First-principles data

1. MoSnTe4 in P-6m2: optB88-vdW average DOS within approximately ±0.2 eV of the Fermi level 0.405 states/eV per atom
2. TaTiRu3Co3 in P4mm, (001)-plane biaxial strain: -2%: DFT-r2SCAN average DOS within approximately ±0.2 eV of the Fermi level 1.064 states/eV per atom, E_strain 11.17 meV/atom, average in-plane stress (σxx + σyy)/2 (tensile > 0) -6.938 GPa
3. MnPC in Pmm2: DFT-PBE average DOS within approximately ±0.2 eV of the Fermi level 0.495 states/eV per atom, spin polarization near EF -37.83 %, largest local magnetic moment (spin contribution) 2.835 μB
4. Hf5Al2C3 in R-3m, with the lattice vectors of Ti5Al2C3: DFT-r2SCAN average DOS within approximately ±0.2 eV of the Fermi level 0.250 states/eV per atom
5. Nd2HgGeO6 in P4/mmm, with the lattice vectors of Nd2HgSiO6: DFT-PBEsol average DOS within approximately ±0.2 eV of the Fermi level 1.210 states/eV per atom, spin polarization near EF 97.17 %, largest local magnetic moment (spin contribution) 3.154 μB
6. AuCu3Sn4 in P-3m1, +2.4% shear deformation between [11-20] and [1-100]: PBEsol+D3(BJ) average DOS within approximately ±0.2 eV of the Fermi level 0.355 states/eV per atom
7. ordered W0.75Mo0.25N in Pmm2, +1.6% biaxial strain parallel to (100), zero out-of-plane strain: optB88-vdW average DOS within approximately ±0.2 eV of the Fermi level 0.442 states/eV per atom
8. Pd in Fm-3m: DFT-PBE average DOS within approximately ±0.2 eV of the Fermi level 2.252 states/eV per atom, ⟨vF⟩ 2.787 10⁵ m/s, shear modulus (VRH average) 45.42 GPa, Hill-averaged Young's modulus 125.3 GPa, elastic stiffness coefficient c11 206.2 GPa, elastic stiffness coefficient c12 155.8 GPa; vs measured: shear modulus = 46.15 GPa (cubic, 298 K), Young's modulus = 123 GPa (polycrystal, 293 K), C11 = 227.1 GPa (fcc, 298 K), C12 = 176 GPa (cubic, single crystal)
9. Cd2AsF in P-6m2: AM05 average DOS within approximately ±0.2 eV of the Fermi level 0.107 states/eV per atom
10. CaLaTi2O6 in Fm-3m: DFT-PBE average DOS within approximately ±0.2 eV of the Fermi level 0.267 states/eV per atom
11. ZrMoS4 in P-6m2: rev-vdW-DF2 (remark: doubtful) average DOS within approximately ±0.2 eV of the Fermi level 0.169 states/eV per atom
12. FeCoNi2 in Pmm2: optB86b-vdW average DOS within approximately ±0.2 eV of the Fermi level 1.039 states/eV per atom, ⟨vF⟩ 2.609 10⁵ m/s, spin polarization near EF -67.30 %, largest local magnetic moment (spin contribution) 2.569 μB